Calculated properties

RPBE//rev-vdW-DF2 run on *SiH4 → *SiH3 + *H on (CH3)3CN*-precovered Mo(110), 2.9 (CH3)3CN* nm⁻², 1.75 nm² cell (remark: not checked against measurements; it may split as it lands; an adsorbed state may be short-lived) finished: reaction energy at infinite separation of the adsorbed species = -0.50 eV
optB88-vdW//r2SCAN+rVV10 run on bare Ru(0001) surface, reaction Ru(tmm)(CO)3 → Ru(tmm)(CO)3* (between the inhibitors; Ru(tmm)(CO)3 = tricarbonyl(trimethylenemethane)ruthenium) at a full inhibitor layer of (dimethylamino)trimethylsilane (bound by SiMe3(NMe2) → SiC5H14N* + ½ H2; 1.9 per nm²), 1.57 nm² cell (remark: not checked against measurements; the inhibitors move aside, over an unknown barrier) finished: reaction energy to the adsorbed products, relative to the separated reactants = -1.55 eV
rev-vdW-DF2//r2SCAN+rVV10 run on a-SiO2 (4.1 OH/nm²), reaction [C6H5O3P]H* + MoCl5 → [C6H5O3P]MoCl4* + HCl at a full inhibitor layer of phenylphosphonic acid (bound by PhPO3H2 + OH* → PC6H6O3* + H2O; 3.4 per nm²), less one molecule per cell,, 1.45 nm² cell (remark: not checked against measurements; a chelated product may be lower; one patch of a glass that a learned potential made; the slab has a lower form) finished: energy of the separated products relative to the separated reactants = 0.46 eV